Calculated properties

* B1 LaSb: the relaxation of a second structure type (r2SCAN+rVV10) theoretical change of the functional's gap to the zinc-blende form 1.47 eV, change of volume to the zinc-blende form 36.3 %